Simulation summary

We ran DFT (r2SCAN) on NaCoC4O4 [P-43m] (remark: without LO-TO splitting) and found that its highest-frequency Γ mode without LO–TO splitting is 2045 cm⁻¹.
We ran DFT (r2SCAN) on Rb2ScInO4 (rubidium scandium indium oxide) [I-4] and found that its cell volume per atom is 19 Å³/atom.
When Ca2PtCd intermetallic [Fm-3m] is calculated with DFT (r2SCAN), the magnetic moment is 0.0 μB per atom.
We ran DFT (r2SCAN) on CaZn2O3 [Cmc21] and found that its hole effective mass in the heaviest direction is 6.411 m_0 and its energy separation between the highest and second-highest valence bands at the VBM k-point is 0.13 eV.
We ran hybrid DFT (HSE06) on CdAsP [I2_12_12_1] and found that its E_f is -0.1 eV/atom.
When RhCdSb (rhodium cadmium antimonide) [F-43m] is calculated with DFT-PBEsol, the Allen–Dynes logarithmic average frequency is 8.5 meV, the λL (clean limit) is 39 nm, the clean-limit coherence length is 245 nm, the superconducting gap anisotropy on the Fermi surface is 57 % and the λ⟨ω²⟩ is 92 meV².
We ran r²SCAN, from the optical spectrum on TiTaMo3S10 [Cm] (wavelength: 633, thickness: 10) and found that its plasma frequency ωp of the free electrons is 0.83 eV.
When SrLaRh4 intermetallic [F-43m] is calculated with DFT (r2SCAN), the cell volume per atom is 19 Å³/atom.
We ran DFT (r2SCAN) on glauberite (Na2Ca(SO4)2) and found that its E_f is -2.2 eV/atom.
When Li2NiN (lithium nickel nitride) [P6/mmm] is calculated with r²SCAN+rVV10, for the best-conducting or the mean polarisation, the lowest plasmon energy ħω_p (highest-conductivity or averaged polarization) is 4.09 eV.
When AgZnInSe3 [Cm] is calculated with r²SCAN+rVV10, averaged at 300 K, the average hole effective mass is 0.66 m_0.
When LuBi2O4Cl [P4/mmm] is calculated with hybrid DFT (HSE06), the static εr is 25.